Calculated properties

CaFe2SiP (space group I4mm), (100) surface, 3.9 Å film | WC | workfunction: 3.61 eV
Ti5Mo3 (space group P4/mmm, No. 123), (110) face, 4.5 Å film | HSE | workfunction: 4.48 eV